Calculated properties

gas-phase dissociation SiCl4(PMe3) → SiCl4 + PMe3 | r2SCAN-D4//ωB97X-D3(BJ) (remark: not checked against measurements) | bond dissociation energy at 0 K: 0.24 eV
gas-phase dissociation InBr3(py) → InBr3 + pyridine, py: pyridine | PBE0-D3(BJ)//ωB97X-D3(BJ) (remark: not checked against measurements) | bond dissociation energy at 0 K: 1.31 eV
gas-phase Zn(O2CH)2 fragmentation yielding Zn(O2CH) and O2CH | PBE0-D3(BJ)//ωB97X-D3(BJ) (remark: not checked against measurements) | bond dissociation energy at 0 K: 4.28 eV
the gas-phase dissociation CFClBrI → CFClI + Br | B2GP-PLYP-D3(BJ)//ωB97X-D3(BJ) (remark: not checked against measurements) | bond dissociation energy at 0 K: 2.43 eV
gas-phase WO(OH) fragmenting into W(OH) and atomic oxygen | CCSD(T)//ωB97X-D3(BJ) (remark: not checked against measurements; a ground state's spin is unsure) | bond dissociation energy at 0 K: 7.66 eV
gas-phase InF(OH) fragmentation yielding InF and OH | B2GP-PLYP-D3(BJ)//ωB97X-D3(BJ) (remark: not checked against measurements) | bond dissociation energy at 0 K: 1.43 eV
gas-phase WO2H2 fragmenting into W(O)H2 and atomic oxygen | r2SCAN-D4//ωB97X-D3(BJ) (remark: not checked against measurements) | bond dissociation energy at 0 K: 7.69 eV
gas-phase dissociation V(NMe2) → V + NMe2 | r2SCAN-D4//ωB97X-D3(BJ) (remark: not checked against measurements; a ground state's spin is unsure) | bond dissociation energy at 0 K: 3.49 eV
gas-phase InCl2 fragmenting into InCl and atomic chlorine | PBE0-D3(BJ)//ωB97X-D3(BJ) (remark: not checked against measurements) | bond dissociation energy at 0 K: 1.92 eV
the gas-phase dissociation Ru(dmpd) → Ru + dmpd, dmpd: 2,4-dimethylpentadienyl | r2SCAN-D4//ωB97X-D3(BJ) (remark: not checked against measurements; an atom's spin-orbit lowering may be too small) | bond dissociation energy at 0 K: 2.99 eV
gas-phase dissociation NHSiMe3 → (CH3)2SiNH + CH3, parent molecule: trimethylsilylaminyl radical | B2GP-PLYP-D3(BJ)//ωB97X-D3(BJ) (remark: not checked against measurements) | bond dissociation energy at 0 K: 1.70 eV
the gas-phase dissociation MoO(NH2) → Mo(NH2) + O | PBE0-D3(BJ)//ωB97X-D3(BJ) (remark: not checked against measurements; a structure keeps a stray imaginary mode) | bond dissociation energy at 0 K: 6.32 eV